Computed values

1. Ru(0001) (clean), band of the Mo-Cl stretch of Cl bonded to Mo (one mode per cell) at the reacting site after the step MoO2Cl2 → MoOCl2* + O*, 1.0 nm² cell: r²SCAN+rVV10 (remark: the product may have lower forms) average length of the bonds undergoing the stretching vibration 2.278 Å, bond-parallel Cartesian force constant k$_{∥}$ between the two bonded atoms 13.0 eV/Å², contribution of the assigned motion to the band 73 %
2. amorphous InGaZnO4, Ga atom (with a share of the trapped electrons; neighbours O at 1.84, 1.87 and 1.88 Å; nearest metal In at 2.63 Å; 5.1 Å from the defect) at interstitial H (charge -1; as a hydroxyl; nearest metals Zn at 2.3 Å, Ga at 2.3 Å, In at 2.6 Å, Ga at 2.7 Å and Ga at 3.2 Å): r²SCAN ΔSCF (remark: not checked against measurements; a learned potential made the glass; it may ionize in a larger cell; metals trap two of the electrons, and in HSE06 such forms are almost never as stable as charge +1; includes a lasting rearrangement of the glass; without the cell's charged background, about 0.2 eV higher per unit of positive charge) core-electron binding energy shift ΔCEBE of Ga 2p from the Ga mean in the defect-free film -0.93 eV
3. ionization of aqueous C$_{2}$H$_{4}$O$_{3}$ to C$_{2}$H$_{3}$O$_{3}$⁻ and H⁺, ligand, in any protonation state: glycolate: PBE0-D3(BJ)/SMD//B3LYP-D4 with 12 explicit outer waters (remark: the method's mean absolute error on like measurements is 1.6 log units) −log₁₀ K$_{a}$ (T = 25 °C) 2.3
4. wet-etch step in which HF in water breaks the Ge-O bond of the GeO$_{2}$ cluster model Ge(OGeH$_{3}$)(OH)$_{2}$-OGeH$_{3}$, 3 further explicit waters, etchant at 1 mol/L, associative path: LC-ωPBE-D3(BJ)/SMD//B3LYP-D4 (remark: this method missed its lab check) Gibbs free energy barrier at 25 °C (largest rise from the reactants or any preceding minimum) 46.0 kJ mol⁻¹, decadic logarithm of the Eyring–Polanyi rate per bond in s⁻¹ at 25 °C with etchant at 1 mol dm⁻³ 4.7
5. bare W(110), (cyclopentadienyl)tris(dimethylamido)hafnium adsorbed on a full inhibitor layer of bis(dimethylamino)dimethylsilane (bound by SiMe2(NMe2)2 → SiC4H12N* + C2H6N*; 1.3 per nm²), 1.48 nm² cell, gas at 10 Pa: transition-state theory on optB88-vdW//r²SCAN+rVV10 (remark: not checked against measurements; with estimated vibrations) log10 of the equilibrium site occupancy (fraction of sites) by the intact molecule at 250 °C, neglecting reactions -7.5
6. the aqueous cleavage of the Si-N bond of Si(OSiH3)2(NH2)-NHSiH3 (a cluster model of silicon oxynitride) by OH⁻, 3 further explicit waters, etchant at 1 mol/L, associative path: r²SCAN-D4/SMD//B3LYP-D4 (remark: this method missed its lab check; probably overstates the barrier, as another protonated group would leave first; ωB97M-V's Si-N barriers are far below those from measured etch rates) maximum Gibbs energy rise from the reactants or any on- or off-path minimum to a later transition state at 25 °C 49.2 kJ mol⁻¹, decadic logarithm of the Eyring–Polanyi rate per bond in s⁻¹ at 25 °C with etchant at 1 mol dm⁻³ 4.2
7. the gas-phase dissociation MoCl2(OEt)⁻ → MoCl(OEt)⁻ + Cl: ωB97M-V//ωB97X-D3(BJ) (remark: not checked against measurements) dissociation energy at 0 K 4.55 eV
8. the aqueous cleavage of the Si-Si bond of SiH2(SiH3)-SiH3 (a cluster model of silicon) by HF, 3 further explicit waters, etchant at 1 mol/L, direct path with no adduct: r²SCAN-D4/SMD//B3LYP-D4 (remark: this method missed its lab check) Gibbs free energy barrier at 25 °C (largest rise from the reactants or any preceding minimum) 103.5 kJ mol⁻¹, decadic logarithm of the Eyring–Polanyi rate per bond in s⁻¹ at 25 °C with etchant at 1 mol dm⁻³ -5.3
9. wurtzite-type GaN with strontium substituted on 4.17% and hafnium on 4.17% of the cation sites, stress-free, one quasi-random Ga44Sr2Hf2N48 cell: GGA-PBEsol (remark: not checked against measurements) electromechanical coupling coefficient k_t² 2.4 %
10. bare TiN(100), reaction MoO2Cl2 → MoO2Cl* + Cl* at a full inhibitor layer of aniline (bound by aniline → C6H6N* + ½ H2; 4.5 per nm²), less one molecule per cell,, 1.78 nm² cell, gas at 10 Pa: transition-state theory on r²SCAN+rVV10 (remark: not checked against measurements; the product can fall back, so it assumes a further step that takes 1 s; with estimated vibrations) log10(r$_{net}$ / s⁻¹) per site at 250 °C, competing reactions neglected -6.7, log10(r$_{net}$ / s⁻¹) per site at 400 °C, competing reactions neglected -5.0, log10(r$_{net}$ / s⁻¹) per site at 550 °C, competing reactions neglected -3.9
11. α-Al2O3 (R-3c), interstitial Pd: DD-RSH-CAM (remark: a lower state may be missing; this method missed its lab check on levels) photoluminescence linewidth at room temperature for recombination of a conduction-band electron with the defect in charge state +2 0.92 eV
12. fcc Ni, Au$_{Ni}$ defect: GGA-PBEsol (remark: the same calculation in RPBE missed its lab check) triply degenerate eigenvalue of the elastic dipole tensor (> 0 for dilatation of the crystal) 10.4 eV
13. HfAl$_{2}$O$_{5}$ with an amorphous structure, reaction Al-O + NH3 → Al-NH2 + H-O of one molecule with one Al-O bond, at one 1.8 Å bond picked for a low transition state, with the attacked Al bonded to 4 O, and the leaving O to 3 Al at angles of 120° and 131° to the bond: r²SCAN+rVV10 (remark: this method missed its lab check on reaction energies; a learned potential made the glass; other bonds change too; the search is unsure in glasses with a metal; includes a lasting rearrangement of the glass) ΔE$_{r}$ with respect to the isolated gas molecule and the empty glass host (exothermic if < 0) -0.12 eV
14. SiH3(NEt2) adsorbed on bare RuAl(110), coverage 1.00 per nm², reacted: split into SiC4H11N (on Al and Ru) and 2 × H (on Ru), 2 Si-H bonds opened: vdW-DF2 (remark: the same calculation in r2SCAN+rVV10 missed its lab check; other products may be lower) adsorption energy of the reacted state relative to the gas-phase molecule (negative if exothermic) -2.04 eV
15. HF adsorption on Ru/Si-terminated CsCl-type RuSi(110): rev-vdW-DF2 (remark: this method missed its lab check on binding energies) Gibbs free energy change on adsorption (harmonic) at 200 °C and 10 Pa 0.70 eV, Gibbs free energy change on adsorption (harmonic) at 300 °C and 10 Pa 0.88 eV, Gibbs free energy change on adsorption (harmonic) at 400 °C and 10 Pa 1.05 eV
16. gas-phase dissociative electron attachment e⁻ + AlH(NHMe) → AlH + NHMe⁻: B2GP-PLYP-D3(BJ)//ωB97X-D3(BJ) (remark: not checked against measurements) thermochemical threshold E$_{th}$(0 K) 2.45 eV
17. fcc-Rh(111)/bcc-W(110)/fcc-Rh(111) double interface enclosing 4 atomic planes of W, listed from the bottom up, matched at 6:5:6 surface cells, strained by up to 2.6%, each crystal's close-packed rows turned from the last one's by 19° then 19°, the two leads twinned: PBEsol + Landauer transport (remark: the same calculation in r2SCAN missed its lab check on sharp joins of pure metals; an idealized interface) resistance–area product (RA) 1.95 fΩ m², mean electron reflection probability 81.2 %, Landauer conductance per unit cross-sectional area 0.4171 ×10¹⁵ S/m²
18. Co at the Rh(111)/TiN(111) coincidence interface with N-terminated TiN, substituting on the most open Rh site, one solute atom per 1.00 nm², matched at 16:13 surface cells, rotated by 13.9°, TiN strained by -0.4% and -0.4%: r²SCAN (remark: not checked against measurements; an idealized interface, with no sites tried inside the TiN) ΔE$_{seg}$ (bulk Rh substitutional reference, negative = exothermic segregation) -0.10 eV
19. AlN (wurtzite), La content 25% of cation sites, stress-free, one quasi-random Al36La12N48 cell: LDA static dielectric constant perpendicular to c at fixed strain 13.91, static dielectric tensor component ε$_{33}$ at fixed strain 16.00
20. amorphous TiO$_{2}$ surface with an OH density of 4.1 nm⁻², inhibitor layer of pyridine (bound by pyridine + H* → C5H6N*), 1.46 nm² cell, 0.7 molecules per nm²: r²SCAN+rVV10 (remark: one patch of a glass that a learned potential made) mean Bader charge of the largest adsorbed fragment of a molecule 0.88 e, inhibitor-induced change in the dipole moment of the cell, relative to the uninhibited surface, positive if its positive end points away from the surface 0.40 e Å
21. water attack on cluster-modeled AlSb (Al(OH)$_{2}$(H$_{2}$O)-SbH$_{2}$) with Al-Sb bond rupture in aqueous solution, 3 further explicit waters, in pure water, hydrolysis: ωB97M-V/SMD//B3LYP-D4 (remark: this method missed its lab check; the metal has fewer neighbors than in many solids, so may react far more easily than its film; the metal may hold too few waters; ωB97M-V's barriers on metals are below measured ones) Gibbs free energy barrier at 25 °C (largest rise from the reactants or any preceding minimum) 19.6 kJ mol⁻¹, log10 of the reaction rate per bond in 1/s from the Eyring equation for pure water at 25 °C 9.4
22. bare monoclinic ZrO$_{2}$(001) slab, etch step HCl(g) → Cl (on 2 Zr) + H (on 1 O) (HCl splitting its H-Cl bond, starting over Zr and O), 1.07 nm² cell: r²SCAN+rVV10 (remark: the surface is metastable, as it has a lower form) highest occupied level of the slab relative to the vacuum level before reaction -7.34 eV, energy of the lowest unoccupied state of the initial slab, referenced to vacuum -3.37 eV, μ$_{⊥}$(products adsorbed) − μ$_{⊥}$(initial surface) per cell, positive toward the vacuum -0.11 e Å
23. reaction Cu(dmap)2* → Cu(CH3N(CH3)CH2CH(CH2)O)(dmap)* + H* on Al-terminated θ-CuAl2(001), dmap: 1-dimethylamino-2-propoxide: optB88-vdW//rev-vdW-DF2 (remark: the same calculation in rev-vdW-DF2 missed its lab check) forward activation barrier from the adsorbed reactant 1.68 eV, saddle-point energy with respect to the gaseous reactant -3.16 eV
24. zinc-blende GaAs (F-43m), vacancy of As next to a vacancy of Ga, charge -1, spin 1/2, about Cs symmetry, nucleus: Ga with 4 As at 2.46 Å, 4.03 Å from the atom with the most spin, mean of 2 alike: PBEsol on HSE06 geometries (remark: this charge is never the stable one; the isotropic part lacks core polarization) isotropic hyperfine parameter a(⁶⁹Ga) 66.2 MHz, Ga-69 dipolar hyperfine constant A$_{dip}$ (A∥ = A$_{iso}$ + 2A_dip) 4.00 MHz